Ni4PdAlAs (P4/mmm) | r2SCAN | absorption cross section per unit volume of a small sphere in water from 400 to 700 nm: 16 μm²/μm³ | absorption cross section per unit volume of a small sphere in water from 700 to 1350 nm: 3.0 μm²/μm³
Mg5CuAg2 (Pbam) | r2SCAN | absorption cross section per unit volume of a small sphere in water from 400 to 700 nm: 11 μm²/μm³ | absorption cross section per unit volume of a small sphere in water from 700 to 1350 nm: 2.2 μm²/μm³
Fe1 Pd3 (Imm2) | r2SCAN | absorption cross section per unit volume of a small sphere in water from 400 to 700 nm: 14 μm²/μm³ | absorption cross section per unit volume of a small sphere in water from 700 to 1350 nm: 4.1 μm²/μm³
Pt2 Te3 (R-3c) | r2SCAN+rVV10 | absorption cross section per unit volume of a small sphere in water from 400 to 700 nm: 16 μm²/μm³ | absorption cross section per unit volume of a small sphere in water from 700 to 1350 nm: 6.2 μm²/μm³
Mg4 P2 Ru5 (Pbam) | r2SCAN | absorption cross section per unit volume of a small sphere in water from 400 to 700 nm: 16 μm²/μm³ | absorption cross section per unit volume of a small sphere in water from 700 to 1350 nm: 7.5 μm²/μm³
Hf1 Pd4 Ti1 Zn2 (P4/mmm) | r2SCAN | absorption cross section per unit volume of a small sphere in water from 400 to 700 nm: 18 μm²/μm³ | absorption cross section per unit volume of a small sphere in water from 700 to 1350 nm: 7.7 μm²/μm³
Cu4 Sr5 (P6_3/mcm) | r2SCAN | absorption cross section per unit volume of a small sphere in water from 400 to 700 nm: 42 μm²/μm³ | absorption cross section per unit volume of a small sphere in water from 700 to 1350 nm: 5.5 μm²/μm³
B1 Ni2 Rh1 (Cmcm) | r2SCAN | absorption cross section per unit volume of a small sphere in water from 400 to 700 nm: 18 μm²/μm³ | absorption cross section per unit volume of a small sphere in water from 700 to 1350 nm: 3.3 μm²/μm³